Relaxed structures from a DFT study of Ga on Si's site at the perfect screw dislocation in Si (Fd-3m)

They can include metastable forms and reference structures, such as a clean host or a free molecule. Learned potentials proposed many of the starting structures, and made any amorphous part.

The defect in the dipole's cell (GaSi575, net moment 1 μB), relaxed in r2SCAN:
576
Lattice="20.3435 -18.8596 1.9249 19.8426 18.8596 -1.9245 0 0 15.3992" pbc="T T T"
Si 28.891 9.814 -0.961
Si 13.283 8.966 -0.686
Si 26.656 9.073 -0.741
Si 13.278 6.611 -0.622
Si 15.504 9.772 -0.551
Si 24.412 13.008 -0.579
Si 17.762 5.876 -0.461
Si 24.433 5.937 -0.547
Si 19.98 6.681 -0.453
Si 19.973 9.038 -0.496
Si 22.194 9.843 -0.54
Si 15.503 12.13 -0.519
Si 22.188 12.202 -0.488
Si 17.722 12.933 -0.446
Si 17.789 3.521 -0.319
Si 17.702 15.288 -0.315
Si 19.913 16.104 -0.294
Si 15.731 0.364 -0.025
Si 39.064 0.386 0.007
Si 19.852 18.457 -0.046
Si 13.567 -0.452 0.052
Si 5.595 0.442 0.081
Si 28.802 0.541 0.261
Si 24.652 -3.492 0.41
Si 13.502 -2.811 0.362
Si 5.486 2.788 0.361
Si 34.526 3.471 0.384
Si 32.307 2.651 0.504
Si 11.317 -3.702 0.644
Si 26.867 -2.672 0.565
Si 7.716 3.513 0.612
Si 11.306 -6.021 0.717
Si 7.709 5.888 0.709
Si 30.018 6.669 0.84
Si 29.143 -9.029 0.927
Si 29.144 -6.665 0.85
Si 30.022 9.028 0.915
Si 9.054 -6.687 1.04
Si 9.925 9.02 0.978
Si 9.924 6.655 1.056
Si 31.36 -5.899 1.188
Si 27.754 3.68 1.229
Si 27.766 6 1.159
Si 12.161 9.763 1.195
Si 25.546 9.846 1.234
Si 31.352 -3.525 1.283
Si 14.408 5.845 1.348
Si 25.544 12.212 1.296
Si 6.762 -2.664 1.377
Si 12.201 2.679 1.353
Si 16.63 6.645 1.44
Si 23.324 6.704 1.399
Si 16.625 9.001 1.39
Si 23.318 9.062 1.368
Si 18.846 9.805 1.429
Si 14.38 12.913 1.394
Si 4.544 -3.488 1.498
Si 33.584 -2.802 1.53
Si 25.557 2.807 1.499
Si 14.422 3.486 1.495
Si 21.103 5.902 1.478
Si 18.838 12.161 1.473
Si 21.056 12.966 1.461
Si 10.282 -0.549 1.605
Si 18.914 2.735 1.638
Si 21.126 3.546 1.613
Si 21.029 15.321 1.603
Si 33.479 -0.457 1.803
Si 25.498 0.47 1.832
Si 23.346 -0.368 1.91
Si 2.198 0.417 1.906
Si 12.401 0.354 1.886
Si 18.986 0.385 1.908
Si 35.702 0.359 1.905
Si 16.779 -0.43 1.958
Si 6.675 -0.339 2.028
Si 19.159 -16.121 2.179
Si 21.369 -15.304 2.203
Si 21.292 -3.53 2.219
Si 16.831 -2.784 2.191
Si 21.348 -12.948 2.336
Si 19.091 -6.696 2.343
Si 14.619 -3.588 2.293
Si 23.505 -2.711 2.275
Si 35.656 2.703 2.26
Si 4.361 3.577 2.287
Si 16.882 -12.219 2.372
Si 23.566 -12.144 2.413
Si 16.876 -9.86 2.425
Si 23.567 -9.784 2.447
Si 19.097 -9.054 2.385
Si 14.631 -5.943 2.422
Si 21.309 -5.887 2.357
Si 14.659 -13.024 2.46
Si 25.794 -6.617 2.526
Si 10.152 -2.774 2.512
Si 31.16 3.492 2.546
Si 12.414 -9.09 2.62
Si 25.785 -8.975 2.587
Si 12.416 -6.742 2.629
Si 28.033 -3.473 2.617
Si 28.03 -5.847 2.715
Si 28.854 0.558 2.744
Si 8.811 2.87 2.658
Si 31.159 5.853 2.69
Si 8.708 0.564 2.933
Si 28.892 9.825 2.895
Si 7.933 -5.869 3.032
Si 11.057 5.851 3.048
Si 32.508 -6.745 3.112
Si 28.921 2.854 3.057
Si 26.663 6.708 3.147
Si 26.662 9.067 3.137
Si 7.945 -3.499 3.152
Si 30.252 -2.767 3.229
Si 11.059 3.484 3.187
Si 13.282 6.635 3.233
Si 13.277 8.998 3.169
Si 24.44 5.925 3.321
Si 15.503 9.78 3.299
Si 22.191 9.835 3.307
Si 15.497 12.137 3.331
Si 24.408 12.997 3.26
Si 34.713 -3.59 3.448
Si 24.459 3.567 3.445
Si 17.755 5.868 3.387
Si 19.975 6.674 3.393
Si 19.97 9.031 3.351
Si 22.187 12.194 3.359
Si 17.716 12.94 3.406
Si 36.926 -2.785 3.55
Si 3.395 -2.719 3.48
Si 15.561 2.698 3.476
Si 17.778 3.511 3.526
Si 17.694 15.297 3.539
Si 22.245 2.765 3.558
Si 19.905 16.107 3.561
Ga 26.808 -0.334 3.711
Si 3.242 -0.378 3.821
Si 36.876 -0.431 3.781
Si 15.602 0.355 3.833
Si 22.296 0.414 3.831
Si 39.083 0.384 3.833
Si 19.833 18.458 3.828
Si 13.377 -0.459 3.933
Si 20.104 -0.4 3.861
Si 5.406 0.437 3.899
Si 32.522 0.354 3.856
Si 22.495 -16.092 4.102
Si 18.03 -15.346 4.137
Si 17.953 -3.567 4.131
Si 20.165 -2.752 4.112
Si 30.402 -0.537 4.107
Si 13.488 -2.804 4.211
Si 5.472 2.797 4.212
Si 34.519 3.487 4.247
Si 18.006 -12.989 4.277
Si 24.688 -12.928 4.34
Si 20.226 -12.181 4.27
Si 20.219 -9.823 4.313
Si 15.756 -6.724 4.334
Si 22.436 -6.66 4.307
Si 17.973 -5.922 4.262
Si 24.657 -3.488 4.264
Si 13.544 -12.237 4.431
Si 15.759 -9.081 4.366
Si 22.44 -9.019 4.358
Si 24.654 -5.852 4.409
Si 26.872 -2.692 4.438
Si 32.299 2.679 4.38
Si 26.909 -12.145 4.513
Si 13.541 -9.885 4.499
Si 26.911 -9.789 4.527
Si 11.256 -3.528 4.458
Si 7.656 3.687 4.498
Si 11.264 -5.903 4.554
Si 7.669 6.007 4.574
Si 29.147 -6.678 4.703
Si 30.018 6.646 4.68
Si 29.14 -9.038 4.774
Si 9.929 9.029 4.829
Si 30.018 9.01 4.759
Si 9.049 -6.671 4.898
Si 9.921 6.67 4.901
Si 31.401 -6.018 5.024
Si 27.803 5.866 5.021
Si 31.414 -3.698 5.094
Si 27.812 3.486 5.105
Si 12.159 9.778 5.072
Si 25.531 9.868 5.081
Si 25.53 12.222 5.149
Si 6.771 -2.697 5.197
Si 12.211 2.649 5.231
Si 14.407 5.832 5.196
Si 23.314 6.704 5.249
Si 16.625 8.999 5.237
Si 23.312 9.063 5.218
Si 4.551 -3.505 5.335
Si 14.43 3.469 5.348
Si 21.095 5.904 5.327
Si 16.629 6.639 5.289
Si 18.848 9.803 5.277
Si 18.842 12.162 5.319
Si 14.383 12.914 5.254
Si 21.062 12.97 5.308
Si 33.6 -2.812 5.379
Si 25.579 2.762 5.369
Si 21.04 15.327 5.448
Si 8.688 0.533 5.454
Si 18.904 2.735 5.484
Si 21.116 3.548 5.459
Si 33.676 -0.453 5.691
Si 6.57 -0.372 5.732
Si 18.965 0.383 5.733
Si 25.665 0.412 5.692
Si 16.775 -0.435 5.76
Si 23.451 -0.37 5.777
Si 2.196 0.415 5.805
Si 35.838 0.361 5.769
Si 12.297 0.323 5.879
Si 19.165 -16.125 6.024
Si 21.376 -15.314 6.048
Si 16.823 -2.786 6.031
Si 14.612 -3.595 6.137
Si 21.288 -3.529 6.072
Si 23.503 -2.719 6.126
Si 35.676 2.701 6.103
Si 4.357 3.575 6.143
Si 21.353 -12.957 6.184
Si 16.883 -12.212 6.226
Si 19.098 -9.051 6.238
Si 19.091 -6.694 6.198
Si 21.31 -5.887 6.209
Si 14.662 -13.015 6.321
Si 23.571 -12.154 6.263
Si 16.877 -9.855 6.277
Si 23.564 -9.797 6.296
Si 14.629 -5.95 6.263
Si 12.406 -9.092 6.442
Si 25.79 -9.015 6.432
Si 12.406 -6.734 6.431
Si 25.786 -6.653 6.369
Si 28.014 -3.531 6.432
Si 8.82 2.756 6.365
Si 31.122 3.476 6.425
Si 10.162 -2.884 6.504
Si 31.134 5.846 6.547
Si 28.016 -5.888 6.574
Si 30.355 -0.578 6.636
Si 28.889 9.811 6.738
Si 10.263 -0.578 6.782
Si 7.916 -5.865 6.89
Si 30.258 -2.885 6.934
Si 11.04 5.847 6.891
Si 26.654 6.716 6.946
Si 32.504 -6.728 7.009
Si 7.914 -3.499 7.031
Si 11.027 3.479 7.008
Si 13.283 8.966 7.013
Si 26.655 9.067 6.958
Si 28.912 2.748 7.06
Si 13.277 6.61 7.077
Si 15.503 9.772 7.148
Si 24.411 13.007 7.12
Si 17.761 5.875 7.239
Si 24.438 5.922 7.16
Si 19.979 6.68 7.246
Si 19.972 9.038 7.203
Si 22.194 9.842 7.159
Si 15.503 12.13 7.181
Si 22.188 12.201 7.212
Si 34.711 -3.592 7.304
Si 3.414 -2.721 7.322
Si 15.577 2.705 7.335
Si 24.451 3.563 7.287
Si 17.722 12.932 7.254
Si 36.921 -2.784 7.411
Si 22.237 2.762 7.398
Si 17.788 3.521 7.38
Si 17.702 15.288 7.385
Si 19.913 16.104 7.406
Si 32.39 0.317 7.553
Si 22.268 0.407 7.646
Si 3.372 -0.377 7.679
Si 20.067 -0.404 7.694
Si 26.654 -0.376 7.722
Si 36.88 -0.434 7.682
Si 15.73 0.363 7.674
Si 39.067 0.386 7.709
Si 19.854 18.457 7.655
Si 13.566 -0.453 7.751
Si 5.595 0.441 7.78
Si 22.489 -16.091 7.963
Si 18.042 -15.339 7.983
Si 17.939 -3.566 7.979
Si 20.149 -2.755 7.958
Si 28.779 0.525 7.974
Si 18.014 -12.984 8.124
Si 20.231 -12.178 8.116
Si 17.962 -5.922 8.112
Si 24.646 -3.503 8.107
Si 13.501 -2.812 8.062
Si 5.485 2.786 8.06
Si 34.525 3.468 8.084
Si 24.689 -12.929 8.2
Si 20.223 -9.822 8.161
Si 15.749 -9.083 8.217
Si 22.443 -9.018 8.206
Si 15.743 -6.726 8.186
Si 22.437 -6.661 8.156
Si 32.306 2.644 8.202
Si 13.523 -12.233 8.284
Si 13.522 -9.868 8.347
Si 24.66 -5.862 8.254
Si 11.316 -3.703 8.343
Si 26.869 -2.7 8.257
Si 7.716 3.511 8.311
Si 26.903 -12.128 8.411
Si 26.908 -9.778 8.406
Si 11.304 -6.023 8.417
Si 7.709 5.886 8.409
Si 30.014 6.666 8.538
Si 29.146 -9.042 8.632
Si 29.148 -6.682 8.558
Si 30.02 9.025 8.615
Si 9.053 -6.689 8.739
Si 9.926 9.013 8.682
Si 9.925 6.651 8.758
Si 31.362 -5.903 8.889
Si 27.751 3.678 8.93
Si 27.762 5.998 8.86
Si 12.161 9.761 8.896
Si 25.545 9.846 8.931
Si 31.354 -3.527 8.978
Si 14.406 5.844 9.048
Si 25.544 12.211 8.995
Si 6.762 -2.665 9.076
Si 12.2 2.679 9.053
Si 16.629 6.645 9.139
Si 23.322 6.703 9.097
Si 16.624 9.001 9.089
Si 23.318 9.063 9.066
Si 18.845 9.805 9.129
Si 14.381 12.912 9.094
Si 4.544 -3.488 9.197
Si 33.585 -2.804 9.23
Si 25.566 2.789 9.219
Si 14.421 3.486 9.194
Si 21.102 5.901 9.177
Si 18.838 12.161 9.173
Si 21.055 12.967 9.16
Si 10.281 -0.55 9.303
Si 18.912 2.734 9.338
Si 21.125 3.544 9.313
Si 21.029 15.322 9.302
Si 33.475 -0.458 9.501
Si 23.333 -0.382 9.623
Si 2.199 0.417 9.606
Si 12.399 0.354 9.585
Si 18.977 0.384 9.613
Si 25.5 0.43 9.558
Si 35.7 0.358 9.605
Si 16.772 -0.432 9.66
Si 6.675 -0.339 9.728
Si 19.159 -16.121 9.879
Si 21.369 -15.305 9.903
Si 21.277 -3.538 9.916
Si 16.827 -2.785 9.891
Si 21.348 -12.949 10.036
Si 19.087 -6.7 10.043
Si 14.616 -3.59 9.993
Si 23.488 -2.724 9.967
Si 35.657 2.703 9.96
Si 4.361 3.577 9.987
Si 16.88 -12.221 10.073
Si 23.566 -12.146 10.113
Si 16.874 -9.862 10.125
Si 23.566 -9.787 10.147
Si 19.095 -9.057 10.085
Si 14.628 -5.945 10.122
Si 21.305 -5.893 10.057
Si 14.657 -13.028 10.16
Si 25.791 -6.625 10.224
Si 10.152 -2.774 10.211
Si 31.155 3.478 10.246
Si 12.412 -9.093 10.32
Si 25.785 -8.981 10.287
Si 12.414 -6.744 10.329
Si 28.04 -3.495 10.298
Si 28.029 -5.862 10.417
Si 8.811 2.869 10.358
Si 31.152 5.844 10.388
Si 28.805 0.556 10.499
Si 8.708 0.563 10.633
Si 28.892 9.827 10.594
Si 7.933 -5.869 10.731
Si 11.057 5.849 10.749
Si 32.509 -6.748 10.812
Si 28.906 2.863 10.771
Si 26.661 6.715 10.845
Si 26.661 9.072 10.836
Si 7.944 -3.499 10.852
Si 30.253 -2.775 10.925
Si 11.059 3.483 10.888
Si 13.282 6.635 10.933
Si 13.277 8.997 10.87
Si 24.438 5.93 11.019
Si 15.503 9.78 10.999
Si 22.19 9.839 11.004
Si 15.497 12.137 11.031
Si 24.408 12.998 10.959
Si 34.713 -3.591 11.148
Si 24.455 3.574 11.145
Si 17.754 5.868 11.086
Si 19.974 6.675 11.092
Si 19.969 9.032 11.05
Si 22.186 12.196 11.057
Si 17.716 12.94 11.105
Si 36.925 -2.786 11.25
Si 3.394 -2.719 11.179
Si 15.56 2.698 11.175
Si 17.776 3.512 11.225
Si 17.694 15.296 11.239
Si 22.245 2.766 11.258
Si 19.905 16.107 11.261
Si 26.773 -0.337 11.42
Si 3.243 -0.378 11.521
Si 36.876 -0.432 11.48
Si 15.596 0.355 11.533
Si 22.289 0.415 11.538
Si 32.503 0.355 11.548
Si 39.082 0.385 11.532
Si 19.833 18.458 11.528
Si 13.372 -0.46 11.633
Si 20.098 -0.402 11.563
Si 5.406 0.438 11.599
Si 22.495 -16.092 11.802
Si 18.031 -15.345 11.837
Si 17.95 -3.569 11.831
Si 20.161 -2.754 11.813
Si 30.385 -0.551 11.825
Si 13.487 -2.804 11.911
Si 5.472 2.797 11.912
Si 34.521 3.486 11.946
Si 18.007 -12.988 11.977
Si 24.688 -12.928 12.04
Si 20.227 -12.179 11.97
Si 20.221 -9.82 12.012
Si 15.754 -6.727 12.034
Si 22.439 -6.654 12.007
Si 17.971 -5.924 11.962
Si 24.639 -3.482 11.954
Si 13.538 -12.244 12.131
Si 15.756 -9.084 12.065
Si 22.443 -9.014 12.057
Si 24.662 -5.846 12.106
Si 26.859 -2.662 12.079
Si 32.299 2.68 12.081
Si 26.91 -12.146 12.213
Si 13.538 -9.89 12.199
Si 26.911 -9.791 12.228
Si 11.255 -3.527 12.158
Si 7.656 3.688 12.198
Si 11.264 -5.902 12.253
Si 7.669 6.007 12.275
Si 29.147 -6.681 12.406
Si 30.02 6.651 12.38
Si 29.139 -9.04 12.475
Si 9.929 9.029 12.53
Si 30.019 9.014 12.458
Si 9.049 -6.669 12.598
Si 9.921 6.67 12.601
Si 31.401 -6.02 12.723
Si 27.803 5.886 12.722
Si 31.412 -3.701 12.796
Si 27.812 3.513 12.814
Si 12.159 9.778 12.772
Si 25.531 9.871 12.78
Si 25.53 12.225 12.849
Si 6.772 -2.696 12.896
Si 12.211 2.649 12.931
Si 14.407 5.832 12.896
Si 23.311 6.715 12.944
Si 16.626 8.999 12.937
Si 23.31 9.07 12.914
Si 4.551 -3.504 13.034
Si 14.43 3.47 13.049
Si 21.095 5.906 13.025
Si 16.63 6.64 12.99
Si 18.848 9.804 12.977
Si 18.843 12.162 13.018
Si 14.382 12.914 12.953
Si 21.063 12.97 13.008
Si 33.598 -2.811 13.078
Si 25.58 2.788 13.07
Si 21.04 15.328 13.147
Si 8.689 0.533 13.154
Si 18.903 2.736 13.182
Si 21.115 3.551 13.159
Si 33.665 -0.452 13.385
Si 6.571 -0.372 13.432
Si 18.959 0.384 13.432
Si 25.696 0.445 13.364
Si 16.771 -0.435 13.459
Si 23.468 -0.368 13.465
Si 2.196 0.415 13.504
Si 35.831 0.361 13.464
Si 12.297 0.324 13.58
Si 19.166 -16.124 13.724
Si 21.377 -15.313 13.748
Si 16.823 -2.785 13.732
Si 14.613 -3.594 13.837
Si 21.292 -3.525 13.771
Si 23.508 -2.71 13.827
Si 35.677 2.702 13.802
Si 4.357 3.576 13.843
Si 21.354 -12.956 13.883
Si 16.883 -12.211 13.925
Si 19.099 -9.048 13.938
Si 19.094 -6.691 13.897
Si 21.314 -5.882 13.909
Si 14.662 -13.015 14.021
Si 23.572 -12.151 13.962
Si 16.878 -9.854 13.977
Si 23.566 -9.794 13.996
Si 14.629 -5.949 13.963
Si 12.407 -9.09 14.142
Si 25.792 -9.01 14.13
Si 12.406 -6.733 14.13
Si 25.787 -6.647 14.069
Si 28.006 -3.491 14.128
Si 8.82 2.757 14.065
Si 31.128 3.485 14.124
Si 10.162 -2.883 14.204
Si 31.138 5.852 14.246
Si 28.011 -5.86 14.259
Si 30.365 -0.577 14.336
Si 10.263 -0.577 14.483
Si 7.917 -5.863 14.59
Si 30.258 -2.881 14.635
Si 11.041 5.848 14.59
Si 26.654 6.725 14.649
Si 32.503 -6.728 14.71
Si 7.915 -3.498 14.731
Si 11.027 3.479 14.709
Si 28.92 2.761 14.754
Si 34.709 -3.591 15.003
Si 3.414 -2.72 15.021
Si 15.579 2.706 15.034
Si 24.444 3.589 14.98
Si 36.92 -2.784 15.11
Si 22.237 2.767 15.097
Si 32.395 0.324 15.256
Si 22.278 0.413 15.336
Si 3.372 -0.376 15.378
Si 20.074 -0.4 15.383
Si 36.876 -0.433 15.378
Si 26.668 -0.348 15.411
Si 22.489 -16.09 15.662
Si 18.042 -15.338 15.682
Si 17.945 -3.562 15.678
Si 20.158 -2.75 15.66
Si 18.015 -12.983 15.823
Si 20.232 -12.177 15.815
Si 17.965 -5.919 15.811
Si 24.689 -12.927 15.899
Si 20.225 -9.82 15.86
Si 15.752 -9.08 15.916
Si 22.445 -9.014 15.905
Si 15.746 -6.723 15.885
Si 22.441 -6.656 15.857
Si 13.527 -12.229 15.984
Si 13.524 -9.864 16.046
Si 24.663 -5.852 15.954
Si 26.904 -12.125 16.111
Si 26.908 -9.773 16.104
